Computed values

N12 run on AuAlS2 (P2/c) finished: electron effective mass = 0.31 m_e
HLE16 run on BiSbIn₂O₆ (Pmn2₁, orthorhombic) finished: electron effective mass = 0.88 m_e
r2SCAN run on MgCdSi₂P₄ (I4̄, tetragonal) finished: electron effective mass = 0.39 m_e
rev-vdW-DF2 run on AlGa₃TeSe₂S (Pm, monoclinic) finished: electron effective mass = 0.22 m_e
PBEsol run on PbCd₃Zn₂Se₆ (Cm, monoclinic) finished: electron effective mass = 0.26 m_e
r2SCAN run on CsGeSeS2 (P1) finished: electron effective mass = 0.88 m_e
r2SCAN+SOC run on K₂HfF₄Cl₂ (C2/m, monoclinic) finished: electron effective mass = 3.80 m_e
r2SCAN run on BeAl₂Se₄ (I4̄, tetragonal) finished: electron effective mass = 0.38 m_e